In2PAs (Pmn21) by PBEsol -> lattice constant a 4.231 Å, lattice constant b 8.474 Å, lattice constant c 5.972 Å, density 5.204 g/cm³, mean distance to the nearest neighbour 2.567 Å, mean distance from In to its 4 nearest neighbours 2.591 Å
Ac₃In (P6₃/mmc), Hf-on-Ac substitution, site fraction 1/18 by r²SCAN -> lattice constant a 7.679 Å, lattice constant c 5.928 Å, mean distance from the doped site to its 12 nearest neighbours 3.663 Å, change in volume per atom -2.341 %
wurtzite CdS by PBEsol -> lattice constant a 4.130 Å, lattice constant c 6.721 Å, density 4.834 g/cm³, mean distance to the nearest neighbour 2.525 Å, mean distance from Cd to its 4 nearest neighbours 2.526 Å [lab value: a = 4.137 Å (hexagonal), density = 4.87 g/cm³]
SiGe (R-3m), As-on-Si substitution, site fraction 1/14 by LDA -> lattice constant a 3.904 Å, lattice constant c 19.11 Å, mean distance from the doped site to its 4 nearest neighbours 2.453 Å, change in volume per atom 0.425 %
Ti₂C (I4₁/amd), P-on-C substitution, site fraction 1/8 by PBEsol -> lattice constant a 6.105 Å, lattice constant c 8.703 Å, mean distance from the doped site to its 6 nearest neighbours 2.306 Å, change in volume per atom 3.858 %
NbWC (P4/nmm) by r²SCAN -> lattice constant a 3.210 Å, lattice constant c 7.640 Å
Sn₄As₃P (Pm-3m), Se-on-P substitution, site fraction 1/4 by PBE -> lattice constant a 5.781 Å, mean distance from the doped site to its 6 nearest neighbours 3.004 Å, change in volume per atom 1.224 %
2H-WTe₂, Bi-on-Te substitution, site fraction 1/16 by rev-vdW-DF2 -> lattice constant a 3.527 Å, mean distance from the doped site to its 3 nearest neighbours 2.882 Å, change in volume per atom -0.027 %
PbTe (Fm-3m) by LDA -> lattice constant a 6.380 Å, density 8.562 g/cm³, mean distance to the nearest neighbour 3.190 Å, shortest distance between two atoms 3.190 Å [lab value: a = 6.46 Å (single crystal, 300 K), density = 8.16 g/cm³ (300 K)]
PbCdSeTe (R3m) by r²SCAN -> lattice constant a 4.329 Å, lattice constant c 21.20 Å, density 7.618 g/cm³, mean distance to the nearest neighbour 2.987 Å, shortest distance between two atoms 2.898 Å
Ge₃Si₇ (Cm) by LDA -> lattice constant a 6.698 Å, lattice constant b 3.867 Å, lattice constant c 15.94 Å
Cd2SSe (Cm) by PBE -> lattice constant a 7.425 Å, lattice constant b 4.287 Å, lattice constant c 7.437 Å, density 4.996 g/cm³, mean distance to the nearest neighbour 2.598 Å, mean distance from Cd to its 4 nearest neighbours 2.628 Å